Simulation summary

We ran TASK on substitutional S replacing the dangling-bond N of the Ga3 back-bonded site near a Si3N4–polar GaN interface (1.0 Å into the GaN from interface 2, the N face, (000-1), of GaN against Si3N4) (remark: one site in one model; shallow levels aren't counted; the carrier is trapped on other atoms nearby) and found that its most stable defect charge state with the Fermi energy at the valence-band maximum of GaN is 1 e and its most stable defect charge when the Fermi energy is at the bottom of the GaN conduction band is 0.00 e.